DFT results

Compound; Symmetry; System; Functional; Remark; Result
BaCu2GaS4; I-42m, tetragonal; (100) surface plane, slab thickness = 9.5 Å; DFT-HSE06; doubtful: it includes the strain energy of another functional's geometry; specific surface energy 0.32 J/m²
tetragonal SiS2; I-42d, tetragonal; iron replacing silicon, x_Fe = 25%; DFT-PBEsol; doubtful: the moment doesn't fit the electron count, so bands are partly filled on this k-mesh; "total magnetic moment per cell 3.6 Bohr magnetons; maximum local spin moment 2.551 Bohr magnetons"
ZrTi5NbN7; Cm, monoclinic; phosphorus replacing nitrogen (site 1 of 7), 1/21 substitution; DFT-PBEsol; -; ΔE_sub 3.56 eV
Ni3Sn2Sb; Cmcm, orthorhombic; (100) surface plane, slab thickness = 17.7 Å; DFT-r2SCAN; -; WF 4.62 eV
Zr2PdSi2; Immm, orthorhombic; (100) surface plane, slab thickness = 3.8 Å; DFT-PBEsol; -; DOS near E_F (about ±0.2 eV) 0.975 states/eV per atom
NpAsS; P4/nmm, tetragonal; -; DFT-r2SCAN; -; mean atomic volume 21.4 Å³/atom
Ag4Zn5Al; P4/mmm; (110) surface, 5.9 Å film; DFT-HSE06; -; WF 4.30 eV
Sc4TaP5; Immm, orthorhombic; -; DFT (LDA); -; calculated E_gap 0.00 eV